formula	system	functional	shortest distance from the molecule's C to the surface's Ti [Å]	shortest distance from the molecule's O to the surface's Ti [Å]	elongation of the molecule's most stretched Mo-C bond on adsorption [%]	net Bader charge of the adsorbed molecule [e]
TiN(100) (clean surface)	Mo(CO)6 adsorbed, A = 1.16 nm² per cell	r2SCAN+rVV10	2.12	2.11	9	-1.31